Crystal; Space group; Method; ΔEf [eV per atom]
PtGaTaTe₅; P3̄m1; r²SCAN+rVV10; -0.38
ZnTa₂O₅; P1; r2SCAN meta-GGA; -2.67